First-principles data

DFT (PBEsol) gives orthorhombic N$_{2}$O$_{3}$Zr$_{3}$ in Cmc2$_{1}$ a volume of 14.2 A^3/atom. DFT (PBE) gives tetragonal Al$_{2}$Ga$_{2}$La in I4/mmm a calculated bandgap energy of 0.00 eV.